First-principles data

Task: estimate the DFT (r2SCAN) result for Al6 As1 P1 Sb4 in No. 6.
Answer: ΔHf -0.35 eV atom⁻¹

Task: estimate the HSE06@PBE result for the (110) surface of BN in F-43m (16.7 Å film).
Answer: ionization potential (IP) 7.62 eV

Task: estimate the PBE0@PBE result for a neutral cadmium-on-zinc antisite in ordered Zn₀.₂₅Cd₀.₇₅Te in No. 215 (calculated in a cell of 32 atoms).
Answer: calculated largest gap near EF 2.571 eV and calculated energy separation between the highest filled and lowest empty states 2.571 eV

Q: What does DFT (PBEsol) give for a neutral O interstitial in GeSi7 in P-4m2 (under -3% of biaxial strain in the (001) plane, 32-atom cell, Si-rich) (remark: doubtful: it includes the strain energy of another functional's geometry)?
A: The energy of formation is -2.42 eV.